DFT results

* Zr3Ti4N7 (space group C2/m), neutral Ti vacancy (site 2 of 2), 42 atoms per supercell: PBEsol DOS near EF (about ±0.4 eV) 0.355 states/eV per atom
* SiGe (space group Ama2), (010) surface, 22.2 Å film, hydrogen-capped: PBE IP 4.51 eV
* Cd2Zn3S5 (space group Cm), neutral S vacancy (site 1 of 5), 30-atom cell, from the pure elements: PET-MAD-S 1.6 (machine-learned potential) defect formation enthalpy ΔHf 2.51 eV
* macedonite (PbTiO3): PBEsol unit cell dimension a 3.861 Å, unit cell dimension c 4.261 Å [measured: a = 3.896, c = 4.144 Å (tetragonal perovskite, 298 K)]
* NbAs2 (space group C2/m), (100) surface, 8.2 Å film: PBE surface energy 1.37 J m-2
* TiNbCo4 (space group F-43m), Ni substitutional on Co, 1 out of 16: PBE DOS near EF (about ±0.4 eV) 1.375 states/eV per atom
* SnGe3S6Se2 (space group P1): r²SCAN+D3(BJ) (remark: doubtful) hole effective mass (harmonic mean over directions) 0.668 m₀
* SnGe2 (space group P-3m1): PBEsol DOS near EF (about ±0.2 eV) 0.057 states/eV per atom